formula; space group; system; method; calculated band-gap energy [eV]
monoclinic ordered In0.5Ga0.5Se0.5Te0.5; Cm, #8; nanosheet, layer number N = 1; HSE06@PBE; 1.8